We ran r2SCAN on a vacancy on the Ga site near the interface of Al₂SiO₅ and GaN (0001) (6.1 Å into the GaN from interface 1, the Ga face, (0001), of GaN against Al2SiO5, at a site bonded to 4 N) (remark: one site in one model; the same calculation in HSE06 missed its lab check) and found that its effective correlation energy U_eff at charge state -1 is 0.41 eV and its effective correlation energy U_eff at charge state -2 is 0.41 eV.
When a Ga atom (bonded to 5 O; to 4 O without the defect; 2.70 Å from the defect) at interstitial H (charge -1; as a hydroxyl; nearest metals Zn at 2.5 Å, Zn at 2.6 Å, Ga at 2.7 Å, In at 2.7 Å and In at 2.8 Å) in non-crystalline In–Ga–Zn oxide with [In]:[Ga]:[Zn] = 5:1:6 is calculated with LAK on r²SCAN geometries (remark: such values missed their lab check; a learned potential made the glass; it may ionize in a larger cell; metals trap two of the electrons, and in HSE06 such forms are almost never as stable as charge +1; includes a lasting rearrangement of the glass), the ⁷¹Ga NMR quadrupolar coupling parameter C_Q is 21.5 MHz.
When an added helium atom in amorphous Ta₄N₅ (mean over cells, without zero-point energy) is calculated with r2SCAN (remark: not checked against measurements; a cell of the glass isn't fully settled; the settled glass's own saddles weren't calculated, which makes the barrier unsure; for H in metallic glasses such barriers are mostly above the measured ones; a learned potential made the glass), the activation energy of permeation per atom, from He gas is 3.61 eV and the diffusion energy barrier is 2.88 eV.
We ran HSE06 on r²SCAN geometries on c-BN:Si (F-43m) with Si_N on 6.25% of N sites, 5.3×10²¹ cm⁻³ (periodic array of neutral dopants, at the undoped r2SCAN lattice, site symmetry -43m, no spin-orbit coupling) (remark: not checked against measurements; another form is close in energy, and other methods may prefer it; unreliable, as the coarse k-mesh may polarize the carriers falsely; its carriers are neither clearly free nor bound) and found that its difference in conduction band edge energy between spin channels (minority minus majority) is 0.058 eV.
We ran RPBE-D3(0) on r²SCAN+rVV10 geometries on one F guest atom on free-standing monolayer 1H-WSe₂ with a top-and-bottom pair of V_Se (closest possible) (remark: barely checked against measurements) and found that its binding energy E_b at the lowest-energy site (with respect to the isolated atom, positive for binding) is 3.54 eV, its energy relative to ½ F₂, at its deepest site is -2.56 eV and its energy of the most stable site referenced to the pristine-sheet adatom is -1.87 eV.
When an ordered monolayer of the thiol C6HF5S (R-SH → RS* + H*, R = pentafluorophenyl, H* on a surface anion) on adsorbate-free AlN(10-10) (2.59 molecules per nm², 2 per cell) is calculated with rev-vdW-DF2 (remark: this kind of calculation missed its lab check; such changes were mostly too negative), the WF shift vs. uncoated substrate (flat-band vacuum-level step) is 0.45 eV.
We ran HSE06-D3(BJ)//r²SCAN+rVV10 on the reaction CH3* + H* → CH4(g) (recombinative desorption) at two bonded surface atoms (Ga-CH3 and As-H) on otherwise uncovered (110) GaAs at a lateral lattice strain of −3.0% (1.27 nm² cell) (remark: r2SCAN+rVV10 missed its lab check on barriers; a higher saddle may lie on the way) and found that its activation energy barrier (E_a) is 1.56 eV and its reverse reaction barrier relative to the adsorbed product state is 1.94 eV.
When Mo substituting for Ir at the Σ3 (112)[1-10] symmetric tilt grain boundary in CsCl-type IrAl (one solute atom per 0.88 nm²) is calculated with RPBE (remark: not checked against measurements), the Δ(2γ_int) per solute atom in the Rice-Wang model, solute at its most stable site on either fracture surface (negative = embrittling) is 0.74 eV.